Within r2SCAN, cubic In4Pt4Co4Zr3Hf (space group P-43m) (tetrahedral spin order) is found to have a density of electronic states g(E) within roughly 0.4 eV on either side of the Fermi level of 0.276 states/eV per atom and a maximum local spin moment of 1.790 μ_B.
Within r2SCAN, BaCo2Ga5 (space group Immm) is found to have a cell volume per atom of 18.6 Å3/atom.
Within r2SCAN, hexagonal Hf2CBi (space group P6_3/mmc) is found to have a formation energy from the elements of -0.69 eV atom⁻¹.
tetragonal Y2NBi (space group P4/nmm) (strained +4.5% in shear between [100] and [001]) was studied in vdW-DF-C09, where its density of electronic states g(E) within roughly 0.2 eV on either side of the Fermi level equals 0.110 states/eV per atom.